mBEEF gives the Cl_{N} defect in Ga2NV3 (P4132) (1 in every 4 substituted) (remark: doubtful: it includes the strain energy of another functional's geometry) a substitution energy E_sub of 3.61 eV.

DFT-r2SCAN gives the Cd_{Na} defect (6-fold site) in AuNa2Sn3 (P63/mmc) (1 in every 8 substituted) a substitution energy E_sub of 1.23 eV.

DFT-HSE06 gives the Pb_{Mo} defect (site 4 of 4) in Mo7W5 (P2/m) (1 in every 14 substituted) a substitution energy E_sub of 2.99 eV.

PET-MAD-S 1.6 (machine-learned potential) predicts that the Bi_{Sb} defect in I3SbZn3 (Pm) (1 in every 4 substituted) has a substitution energy E_sub of 0.57 eV.